Compound & Space group & Functional & Calculated monolayer E$_{g}$,dir − E$_{g}$ [eV] & Isolated-layer ionization energy IE (work function if metallic) [eV] & Vacuum level difference across the freestanding monolayer [eV] & Calculated band gap increase from bulk to freestanding monolayer [eV] & 2D magnetization M$_{2D}$ of a freestanding layer [μB per nm²] \\
\hline
orthorhombic OPb & - & r²SCAN+rVV10 & 0.10 & 5.07 & 0.00 & 0.72 & 0 \\
Y2H5Cl & R3m & r²SCAN+D4 & 0.90 & 4.78 & 1.04 & -0.03 & 0 \\
BaF$_{4}$Pb & P4/nmm & rev-vdW-DF2 & 0.36 & 5.80 & 0.00 & 0.08 & 0 \\
BrLuO & Pmmn & rev-vdW-DF2 & 0.12 & 7.54 & 0.00 & 0.25 & 0 \\
HLiO & P4/nmm & optB86b-vdW & 0.00 & 5.23 & 0.00 & -0.57 & 0 \\
InOH & Pmn21 & rev-vdW-DF2 & 0.35 & 5.04 & 0.00 & 1.91 & 0 \\
CsNa3O2 & R-3m & rev-vdW-DF2 & 0.00 & 2.22 & 0.00 & -0.76 & 0 \\
Br$_{6}$LiMnRu & P312 & r²SCAN+U+rVV10 & 0.12 & 6.13 & 0.00 & 0.05 & 10.7 \\
Br$_{4}$NbO$_{4}$Re & C2 & r²SCAN+rVV10 & 0.01 & 6.97 & 0.00 & 0.00 & 0 \\
B$_{2}$F$_{8}$Mg & P$\bar{3}$m1 & r²SCAN+rVV10 & 0.00 & 11.17 & 0.00 & -0.24 & 0 \\
HfS$_{2}$ & P6$_{3}$/mmc & r²SCAN+D4 & 0.29 & 7.20 & 0.00 & 0.84 & 0 \\
ClNO$_{4}$W$_{2}$ & Pm & r²SCAN+D4 & 1.09 & 7.53 & 0.94 & 0.02 & 0 \\